Computed values

monoclinic ZnPb₃Sn₂Te₆ in #12 by r2SCAN -> mean distance from the Zn site to its 6 nearest neighbours 2.991 Å
orthorhombic AgSn₂ in #58 by PBEsol -> volume 24.8 Å³ per atom
Al2PSb in R3m, -4.5% biaxial strain in the (10-10) plane by CAM-B3LYP -> theoretical smallest direct gap 3.284 eV
cubic Mn₆Zn₂CN in #225 by LDA (VWN) -> magnetic moment 1.37 μB per atom
Ru2Cu2Zn3Cd in Fmmm by r2SCAN -> lowest optical phonon at the zone centre (negative if imaginary) 59.81 cm⁻¹
L12 FePd3 in Pm-3m by r2SCAN (remark: without LO-TO splitting) -> highest zone-center phonon 218 cm⁻¹
rhombohedral SiBiSe₃ in #148 by rVV10 -> theoretical smallest direct gap 0.431 eV
Ag2GeCdCl6 in R3 by MACE-MPA-0 (machine-learned potential) -> bulk modulus 37 GPa
orthorhombic BaSrMgAs₂ in #36, at 1.5 GPa by r2SCAN -> longest distance from Sr to its first shell of neighbours 3.328 Å, change in volume -3.535 %
orthorhombic Nb₄Pt in #69 by HSE06 -> volume 17.2 Å³ per atom
delafossite silver aluminate in #166, +1.6% biaxial strain in the (10-10) plane by r2SCAN+D4 -> lowest optical phonon at the zone centre (negative if imaginary) 96.81 cm⁻¹, mean electronic relative permittivity 5.362, long-wavelength refractive index (mean over directions) 2.316
Sn4Pb2SiC in I-4 by HSE06 -> highest zone-centre vibration of the computed cell 531.7 cm⁻¹, energy of mixing from Sn2PbSi and Sn2PbC in the I-42d structure 2.296 meV/atom
InGaAl2P4 in P3m1 by HISS -> theoretical band gap 2.33 eV
rhombohedral ZrSiC₂ in #160 by SevenNet-0 (machine-learned potential) (remark: without LO-TO splitting) -> highest zone-center phonon 761 cm⁻¹
monoclinic KZrSbO₅ in #15 by SevenNet-l3i5 (machine-learned potential) -> lowest optical phonon at the zone centre (negative if imaginary) 62.47 cm⁻¹
tetragonal Sc₂ZnGeN₄ in #82, +0.8% biaxial strain in the (110) plane by PBEsol -> volume 12.8 Å³ per atom
Sc2HfGa5 in I4mm by PET-OMat-S (machine-learned potential) (remark: without LO-TO splitting) -> highest zone-center phonon 257 cm⁻¹
monoclinic MgSb₂F₈ in #12 by r2SCAN+D3(BJ) -> mean distance from Sb to its 4 nearest neighbours 2.056 Å
orthorhombic disilicon dinitride oxide in #36, +3.38% shear strain between [001] and [100] by PET-OMat-S (machine-learned potential) -> energy relative to the unstrained cell 2.513 meV/atom, shear stress 1.972 GPa
orthorhombic SrSiSn₃ in #42, on the lattice of SrAlSn3 by SOGGA11 (remark: doubtful) -> density of states within about 0.2 eV of the Fermi level 0.402 states/eV per atom
SnHg3S4 in P-43m by PET-MAD-S 1.6 (machine-learned potential) -> lowest optical phonon at the zone centre (negative if imaginary) 24.34 cm⁻¹
monoclinic Ag₃ZrF₇ in #8 by LC-ωPBE (remark: without LO-TO splitting) -> highest zone-center phonon 548 cm⁻¹
rhombohedral Cs₅H₄F in #166 by SevenNet-l3i5 (machine-learned potential) -> formation energy -0.66 eV per atom
YCuIn5 in P4/mmm by r2SCAN -> phonon-limited resistivity at 300 K 16.1 μΩ cm
RbKBr2F2 in Cmcm by r2SCAN -> mean electronic relative permittivity 2.679, long-wavelength refractive index (mean over directions) 1.637
MgCd3S4 in P-43m, -1.6% biaxial strain in the (001) plane by PET-OMat-S (machine-learned potential) -> lowest optical phonon at the zone centre (negative if imaginary) 52.93 cm⁻¹
Al2SnSe in I-42d by DSH -> theoretical band gap 1.61 eV
rhombohedral TaWMoP₃ in #146 by HISS+SOC -> theoretical band gap 0.00 eV
TaNb3Ni2 in Amm2, -2.4% biaxial strain in the (100) plane by HSE06 -> density of states within about 0.2 eV of the Fermi level 0.613 states/eV per atom, energy relative to the unstrained cell 8.394 meV/atom, mean in-plane stress, positive in tension -3.305 GPa
tetragonal Ba₂MgS₂Br₂ in #139, +2% biaxial strain in the (100) plane by r2SCAN -> static dielectric constant 16.0
tetragonal Sr₂HgMoO₆ in #87 by PBEsol -> volume 13.8 Å³ per atom
B1-MoN in Fm-3m by HSE03 -> theoretical band gap 0.00 eV; vs measured: band gap 0 eV (B1, a metal, no gap)